Experimentally, CdS (greenockite, P63mc) has a thermal conductivity of 14 W/(m K) (in the basal plane). Experimentally, CdS (phase not stated) has a thermal conductivity of 20 W/(m K) (along c, 300 K, impurities at least 1e16 cm-3).
Task: estimate the r2SCAN+rVV10 result for cadmium(II) sulfide (space group P6₃mc, No. 186) (300 K).
Answer: κ_L,a 9.1 W/(m·K), lattice thermal conductivity along the b axis 9.1 W/(m·K) and LTC along the c-axis 8.7 W/(m·K)

Task: estimate the r²SCAN result for CdBeS2 (space group Pmc21) (at 600 K).
Answer: lattice thermal conductivity (k_L) 4.8 W/(m·K), lattice thermal conductivity κ_pure of isotopically pure material 4.8 W/(m·K), lattice thermal conductivity at a grain size of 100 nm 2.8 W/(m·K), thermal diffusivity due to phonons 2.3 mm²/s, C_V per unit volume 2.06 MJ/(m³ K) and heat-capacity-weighted phonon–phonon linewidth in per cent of frequency 3.0